DFT results

When a bilayer of H-MoSTe (S-Mo-Te from the bottom) in AbA AcA stacking (stacking order: bottom → top, anions: uppercase) is calculated with LDA (remark: not checked against measurements; rough, as the gap is nearly or fully closed), the ΔE_tot w.r.t. AbA BaB stacking is 86.00 meV per unit cell, the interlayer separation measured between the facing planes of atoms is 3.780 Å and the potential step (top vacuum minus bottom vacuum) is 2594.4 mV. When a bilayer of H-WSeTe (Se-W-Te from the bottom) on H-WSeTe (Te-W-Se from the bottom) with its upper layer shifted 7/12 of the cell's long diagonal from AbA AcA stacking (sites lettered from the bottom, anions in capitals, AbA BaB is at 1/3) is calculated with r2SCAN+rVV10 (remark: not checked against measurements), the ΔE_tot w.r.t. AbA BaB stacking is 20.55 meV per unit cell and the interlayer separation measured between the facing planes of atoms is 3.303 Å.